First-principles data

Sn2MgCdO4 (tin magnesium cadmium oxide), ultrathin sheet | WC (remark: doubtful: it includes the strain energy of another functional's geometry) | energy of mixing from SnCdO2 and SnMgO2 as such sheets: 3.199 meV/atom
Sn4Mg3CdO8 (tin magnesium cadmium oxide), ultrathin sheet | WC (remark: doubtful: it includes the strain energy of another functional's geometry) | energy of mixing from SnCdO2 and SnMgO2 as such sheets: 4.139 meV/atom